DFT results

[r2SCAN] amorphous In-Zn oxide (In:Zn = 1:5), Zn atom (bonded to 4 O and 1 H; to 4 O without the defect; 1.79 Å from the defect) at an O vacancy with one H 2.3 Å away (charge -1; as H on metal; the missing O was bonded to 1 In and 4 Zn; the metals nearest to the vacant site are Zn at 1.5 Å, Zn at 1.7 Å, Zn at 2.0 Å, Zn at 2.4 Å and In at 2.4 Å) (remark: such values missed their lab check; a learned potential made the glass; it may ionize in a larger cell; metals trap two of the electrons, and in HSE06 such forms are almost never as stable as charge +1): C_Q(⁶⁷Zn) = 16.5 MHz, electric field gradient asymmetry parameter = 0.82
[HSE06 on r²SCAN geometries] amorphous indium-zinc oxide (2:1 In:Zn), Zn atom (bonded to 5 O at 2.02 to 2.37 Å), defect-free, melt-quenched sample 7 (remark: such values missed their lab check; a learned potential made the glass): C_Q(⁶⁷Zn) = 14.2 MHz
[LAK on r²SCAN geometries] a-In–Ga–Zn–O with cation ratio In:Ga:Zn = 1:3:6, Zn atom (bonded to 5 O; 2.70 Å from the defect) at an O vacancy with one H 2.9 Å away (charge -1; as H on metal; the missing O was bonded to 1 Ga and 2 Zn; the metals nearest to the vacant site are Ga at 1.5 Å, Zn at 1.7 Å, Zn at 1.8 Å, Zn at 2.7 Å and Ga at 3.3 Å) (remark: such values missed their lab check; a learned potential made the glass; metals trap two of the electrons, and in HSE06 such forms are almost never as stable as charge +1): C_Q(⁶⁷Zn) = 19.9 MHz
[HSE06 on r²SCAN geometries] a-In–Ga–Zn–O with cation ratio In:Ga:Zn = 10:1:1, Zn atom (bonded to 4 O at 1.90 to 2.01 Å), defect-free, melt-quenched sample 6 (remark: such values missed their lab check; a learned potential made the glass): C_Q(⁶⁷Zn) = -17.3 MHz
[HSE06 on r²SCAN geometries] amorphous indium-zinc oxide (5:1 In:Zn), Zn atom (bonded to 5 O at 1.99 to 2.15 Å), defect-free, melt-quenched sample 3 (remark: such values missed their lab check; a learned potential made the glass): C_Q(⁶⁷Zn) = -11.5 MHz
[HSE06 on r²SCAN geometries] a-In–Ga–Zn–O with cation ratio In:Ga:Zn = 2:1:3, Zn atom (bonded to 3 O and 1 H; to 4 O without the defect; 1.72 Å from the defect) at an O vacancy holding one H (charge +1; as H on metal; the missing O was bonded to 1 Ga and 3 Zn; nearest metals Zn at 1.8 Å, Zn at 2.0 Å, Zn at 2.3 Å, Ga at 2.9 Å and Zn at 3.4 Å) (remark: such values missed their lab check; a learned potential made the glass): C_Q(⁶⁷Zn) = -9.4 MHz
[r2SCAN] amorphous InGaZnO4 (cooled at 3 K/ps), Zn atom (bonded to 4 O; to 5 O without the defect; 3.36 Å from the defect) at an O vacancy holding two H (charge 0; as two H on metals; the missing O was bonded to 2 In and 2 Zn; nearest metals In at 2.0 Å, Zn at 2.0 Å, Zn at 2.2 Å, In at 2.7 Å and Ga at 3.3 Å) (remark: such values missed their lab check; a learned potential made the glass): C_Q(⁶⁷Zn) = -26.6 MHz, electric field gradient asymmetry parameter = 0.44
[LAK on r²SCAN geometries] amorphous Ga-Zn oxide (Ga:Zn = 1:1), Zn atom (bonded to 5 O; to 4 O without the defect; 2.72 Å from the defect) at interstitial H (charge -1; as a hydroxyl; nearest metals Zn at 2.4 Å, Ga at 2.5 Å, Ga at 2.6 Å, Zn at 2.7 Å and Ga at 3.0 Å) (remark: such values missed their lab check; a learned potential made the glass; metals trap two of the electrons; includes a lasting rearrangement of the glass; the sign means little, as η is near 1): C_Q(⁶⁷Zn) = -7.6 MHz
[HSE06 on r²SCAN geometries] amorphous Ga-Zn oxide (Ga:Zn = 1:5), Zn atom (bonded to 5 O; to 4 O without the defect; 3.73 Å from the defect) at an O vacancy holding two H (charge 0; as two H on metals; the missing O was bonded to 1 Ga and 3 Zn; nearest metals Ga at 1.6 Å, Zn at 2.1 Å, Zn at 2.2 Å, Zn at 3.0 Å and Zn at 3.5 Å) (remark: such values missed their lab check; a learned potential made the glass; includes a lasting rearrangement of the glass): C_Q(⁶⁷Zn) = 15.5 MHz
[HSE06 on r²SCAN geometries] amorphous gallium-zinc oxide (5:1 Ga:Zn), Zn atom (bonded to 5 O at 1.95 to 2.49 Å), defect-free, melt-quenched sample 8 (remark: such values missed their lab check; a learned potential made the glass; the sign means little, as η is near 1): C_Q(⁶⁷Zn) = 17.7 MHz
[r2SCAN] amorphous indium-zinc oxide (1:3 In:Zn), Zn atom (bonded to 4 O at 1.90 to 2.07 Å), defect-free, melt-quenched sample 6 (remark: such values missed their lab check; a learned potential made the glass): C_Q(⁶⁷Zn) = -25.4 MHz, electric field gradient asymmetry parameter = 0.28
[LAK on r²SCAN geometries] a-In–Ga–Zn–O with cation ratio In:Ga:Zn = 2:1:2, Zn atom (bonded to 4 O; 2.60 Å from the defect) at an O vacancy (charge 0; the missing O was bonded to 1 Ga and 3 Zn; nearest metals Zn at 1.2 Å, Ga at 1.9 Å, Zn at 2.3 Å, Zn at 2.6 Å and Zn at 3.6 Å) (remark: such values missed their lab check; a learned potential made the glass): C_Q(⁶⁷Zn) = -32.0 MHz